First-principles data

Compound & Space group & Case & Functional & Remark & Result \\
\hline
ordered AlSb₀.₅As₀.₅ & P-4m2 & Sn_As, ordered compound, μi set to the pure elements & rev-vdW-DF2 with HSE06 band edges & not checked against measurements & formation energy with Fermi level in mid gap 1.93 eV; most stable charge with Fermi level in mid gap -1 e \\
polar orthorhombic (Pca21) Hf0.5Zr0.5O2 with uncompensated vacancies on 1.56% of the O sites & - & (111) film at -2% biaxial strain, one quasi-random Hf16Zr16O63 cell, uniform polarization reversal with the polar and spacer layers swapping roles & r²SCAN+rVV10 & - & volume per cation site (at the transition state) 33.24 Å³; calculated band gap (at the transition state) 1.60 eV \\
parallel-plate capacitor of wurtzite-type AlN(0001) with both Al(111) plates grounded & - & 8 cation planes thick, fcc Al strained to fit the film, abrupt single-domain model, polarized from bottom to top, with one N vacancy in the outermost layer at the top interface, one per 58 Å², neutral cell & r²SCAN+rVV10 & not checked against measurements; an electrode reconstructed & vacancy formation energy (relative to N2 at 0 K, uncorrected) 4.53 eV; number of electrons that the defect gives the bottom electrode's own atoms (Bader) 0.03; number of electrons that the defect gives the top electrode's own atoms (Bader) -0.47 \\
wurtzite GaN & P6₃mc & Nᵢ–Mn_Ga center, charge +1, spin 2, about Cs symmetry, nucleus: Ga with 4 N at 1.94 to 1.97 Å, 3.16 Å from the atom with the most spin, mean of 2 alike & r²SCAN on HSE06 geometries & a state with opposed spins is lower; not HSE06's ground state & net spin on the atom (in its Voronoi cell) 0.007 electrons \\
perovskite cell of 8 CaTiO₃ units with co-substitution of 1 Ca by Sr and 1 Ti by Zr & - & SG P1, 1 SQS cell, unstressed & r²SCAN+rVV10 & not checked against measurements & calculated band gap 2.84 eV \\
amorphous Ga₂O₃ (a-Ga₂O₃) & - & O atom (bonded to 3 Ga; 2.21 Å from the defect) at interstitial H (charge -1; as a hydroxyl; nearest metals Ga at 2.4 Å, Ga at 2.6 Å, Ga at 2.8 Å, Ga at 2.8 Å and Ga at 2.9 Å) & r²SCAN & such values missed their lab check; a learned potential made the glass; metals trap two of the electrons & quadrupole coupling C_Q of ¹⁷O 4.72 MHz; field-gradient asymmetry η 0.07 \\
BH₃* on F-precovered Ir(211), 12.8 F nm⁻² & - & in-plane cell area 1.09 nm² & rev-vdW-DF2 & the layer rearranges into a higher form than its reference, and a lower one may exist & shortest bond from adsorbate B to surface Ir 2.11 Å; shortest bond from adsorbate H to surface Ir 1.88 Å; B-H bond length within the adsorbate 1.30 Å \\
VN & P-6m2 & Rh diffusing by the vacancy mechanism, N-substitutional, in a pair with V_N, rich limits at Δμi = 0 or zero vacancy formation energy, whichever is reached first, without other compounds & r²SCAN & this method missed its lab check; may not be converged with the cell's size; an upper bound; diffusion in real samples may be far faster & activation energy of diffusion with equilibrium vacancies (V-rich) 3.64 eV; activation energy of diffusion with equilibrium vacancies (N-rich) 6.35 eV \\